DFT results

| Crystal | Symmetry | Case | Method | Remark | Result | measured |
|---|---|---|---|---|---|---|
| Ru2Rh3CoAl6 | I4/mmm | neutral ruthenium antisite on the aluminum site (next to 4 Rh and 4 Ru), 24-atom cell | r2SCAN+rVV10 | doubtful | cell spin magnetic moment 2.721 μ_B | - |
| MgAgCu | P4/nmm | - | r2SCAN meta-GGA | - | cell parameter a 3.076 angstrom; c-axis lattice parameter 10.02 angstrom; mass density 6.856 g/cm3; mean NN distance 2.681 angstrom; minimum nearest-neighbour distance 2.476 angstrom | - |
| Mg7Sn | I4/mmm | (100) surface, 6.7 Å film | optB88-vdW | - | E_vac − EF 3.23 eV | - |
| GdCo2B2C (100) | I4/mmm | 7.0 Å film | DFT (PBEsol) | - | calculated bandgap 0.00 eV | - |
| NaSnF2Br (010) | P2_1/m | 8.1 Å film | HSE06 hybrid DFT | - | E_vac − E_VBM 6.21 eV | - |
| MgPSe3 | - | Bi substituting for Se in a sheet, 1 in 24 | DFT-LDA | - | cell spin magnetic moment 1 μ_B; largest atomic spin magnetic moment 0.227 μ_B | - |
| Ta8Zn | I4/mmm | - | HSE06 hybrid DFT | - | calculated bandgap 0.00 eV | - |
| Ti2PtNiGe2 | Pm | - | HSE06 hybrid DFT | - | calculated maximum gap around the Fermi energy 0.768 eV; calculated energy gap between occupied and unoccupied states 0.768 eV | - |
| TiVSi4 | C2/m | - | DFT-LDA | - | density of states within about 0.4 eV of the Fermi energy 0.482 states/eV per atom | - |
| NiAs-type SnCu | - | - | r2SCAN meta-GGA | - | cell parameter a 4.141 angstrom; c-axis lattice parameter 5.020 angstrom | a = 4.198, c = 5.096 Å (NiAs type) |
| ZnInGeAs3 | Cm | bismuth-for-zinc substitution, 1 in 6 | HSE06 hybrid DFT | - | density of states within about 0.4 eV of the Fermi energy 0.093 states/eV per atom | - |
| SrMg5SeS5 | P1 | - | HSE06 hybrid DFT | - | mean separation ⟨d⟩ between sulfur and its 6 closest neighbors 2.690 angstrom | - |